Computed values

[r²SCAN molecular dynamics] reconstructed F-terminated amorphous Al2O3, one impact of a neutral 35 eV Ar atom, incident along the normal, aimed at a point 0.1 Å from the highest Al atom, on a line that passes 0.84 Å from F 1.3 Å above the top and 0.10 Å from Al at the top, slab at 0 K (remark: one trajectory, not a mean; a learned potential made the glass): greatest recoil energy of any of the slab's F atoms = 16.31 eV
[r²SCAN molecular dynamics] reorganized amorphous Si3N4 network with fluorine and NH present, one impact of a neutral 50 eV Ar atom, incident along the normal, on a line that passes 0.33 Å from H 1.0 Å below the top and 0.78 Å from N 1.8 Å below the top, slab at 0 K (remark: one trajectory, not a mean; a learned potential made the glass): greatest recoil energy of any of the slab's F atoms = 1.99 eV, greatest recoil energy of any of the slab's H atoms = 4.59 eV